Calculated properties

tetragonal GaZn2 (space group #139), N_i (q = 0) defect, supercell of 27 atoms by HSE06 → density of states N(E) averaged over approximately E_F ± 0.4 eV 0.221 states/eV per atom
hexagonal Ga3Pd2RhMg3 (space group #189) by PBEsol → density of states N(E) averaged over approximately E_F ± 0.4 eV 0.416 states/eV per atom
monoclinic PtRh2Y (space group #12) by HSE03 → density of states N(E) averaged over approximately E_F ± 0.4 eV 0.508 states/eV per atom
spinel V2ZnO4 by r2SCAN (remark: not the ground state) → density of states N(E) averaged over approximately E_F ± 0.4 eV 0.502 states/eV per atom, spin polarisation near the Fermi level 99.47 %, maximum local spin moment 1.840 Bohr magnetons; vs experiment: ordered moment = 0.8 μB (for V)
triclinic Ga4In7Sr3 (space group #2), Hg_In defect (5-fold site), substitution level 1/14 by PBEsol → density of states N(E) averaged over approximately E_F ± 0.4 eV 0.372 states/eV per atom
trigonal MoTiSiC3 (space group #156), C_Mo (q = 0) defect (site 1 of 2), supercell of 48 atoms by r2SCAN → density of states N(E) averaged over approximately E_F ± 0.4 eV 0.209 states/eV per atom
cubic MgBa3O (space group #221) by r2SCAN → density of states N(E) averaged over approximately E_F ± 0.4 eV 0.867 states/eV per atom
YZrZn2 (space group Fm-3m), La substituting for Y, 1 in 8 by HSE06 → density of states N(E) averaged over approximately E_F ± 0.4 eV 0.704 states/eV per atom
orthorhombic AlLa (space group #63) by r²SCAN+SOC → density of states N(E) averaged over approximately E_F ± 0.4 eV 0.621 states/eV per atom
full-Heusler SnNiRh2, Co_Rh defect, substitution level 1/16 by PBEsol → density of states N(E) averaged over approximately E_F ± 0.4 eV 1.220 states/eV per atom, net spin magnetic moment per cell 8.032 Bohr magnetons, maximum local spin moment 1.351 Bohr magnetons
TiNiAl6 (space group C2) by r²SCAN+rVV10 → density of states N(E) averaged over approximately E_F ± 0.4 eV 0.385 states/eV per atom
Sc2Pd2Pb (space group P4/mbm) by LDA → density of states N(E) averaged over approximately E_F ± 0.4 eV 0.531 states/eV per atom
tetragonal Al3ZnNi4 (space group #123), Ga_Al defect (site 1 of 2), substitution level 1/12 by r2SCAN → density of states N(E) averaged over approximately E_F ± 0.4 eV 0.463 states/eV per atom
tetragonal GaZrSc2N (space group #123), N_i (q = 0) defect, supercell of 40 atoms by HSE06 → density of states N(E) averaged over approximately E_F ± 0.4 eV 0.388 states/eV per atom
trigonal MoNbCr2N4 (space group #156), N_i (q = 0) defect, supercell of 32 atoms by PBEsol → density of states N(E) averaged over approximately E_F ± 0.4 eV 0.454 states/eV per atom, spin polarisation near the Fermi level 0.17 %, net spin magnetic moment per cell 0.310 Bohr magnetons, maximum local spin moment 1.078 Bohr magnetons
corundum-type V2O3 (space group R-3c), H substituting for O, 1 in 24 by r2SCAN → density of states N(E) averaged over approximately E_F ± 0.4 eV 0.440 states/eV per atom, spin polarisation near the Fermi level 99.05 %, net spin magnetic moment per cell 33 Bohr magnetons, maximum local spin moment 1.766 Bohr magnetons
orthorhombic W3V2CN4 (space group #38) by HSE06 → density of states N(E) averaged over approximately E_F ± 0.4 eV 0.302 states/eV per atom
orthorhombic Ga3PdSc4 (space group #25), Nb_Sc defect (next to 7 Ga), substitution level 1/16 by r2SCAN → density of states N(E) averaged over approximately E_F ± 0.4 eV 0.704 states/eV per atom
tetragonal Pt2Pd4HfSc (space group #115) by r2SCAN → density of states N(E) averaged over approximately E_F ± 0.4 eV 0.473 states/eV per atom, mixing energy relative to ScHfPt6 and ScHfPd6 in the P4/mmm structure -11.33 meV atom⁻¹
tetragonal Ti5Se4 (space group #87), Cd_Ti defect (7-fold site), substitution level 1/15 by r2SCAN → density of states N(E) averaged over approximately E_F ± 0.4 eV 0.716 states/eV per atom
monoclinic Pt3Mo7W2 (space group #6) by rVV10 → density of states N(E) averaged over approximately E_F ± 0.4 eV 0.828 states/eV per atom
orthorhombic ZnRhSr (space group #62) by r²SCAN+D3(BJ)-ATM → density of states N(E) averaged over approximately E_F ± 0.4 eV 0.450 states/eV per atom
Sr4Sn3Si (space group Pmm2) by LDA → density of states N(E) averaged over approximately E_F ± 0.4 eV 0.438 states/eV per atom
hexagonal Hf4SeS (space group #187), Ti_Hf defect (3-fold site), substitution level 1/16 by HSE06 → density of states N(E) averaged over approximately E_F ± 0.4 eV 0.381 states/eV per atom